AgBi6O4(PO4)4 in P-1 / r2SCAN meta-GGA / effective electron mass at 11° to the a direction: 6.3 m_0 / me* (11° from [001]): 15 m_0
Cu2GaAlO2(AsO4)2 in P21 / r2SCAN meta-GGA / energy offset ΔE to the next same-spin valence band: 0.01 eV
cubic scandium fluoride in Pm-3m, #221 / GW (G₀W₀@r2SCAN) / theoretical VBM–CBM gap: 11.70 eV
orthorhombic TiCuAu4 in Pmmm, #47 / r2SCAN meta-GGA / modulus of elasticity in shear: 34.2 GPa / Young's modulus E: 95.5 GPa / Poisson ratio (ν): 0.40 / mass per unit volume: 15.2 g cm⁻³ / bulk modulus (K): 152 GPa / Ranganathan–Ostoja-Starzewski anisotropy index: 3.0